Computed values

Within r2SCAN with semicore states, a Zn atom (bonded to 6 O at 2.02 to 2.36 Å) in InGaZnO4 with an amorphous structure (defect-free, quenched sample 5) (remark: such values missed their lab check; a learned potential made the glass) is found to have a ⁶⁷Zn quadrupole coupling constant (C_Q) of 16.3 MHz.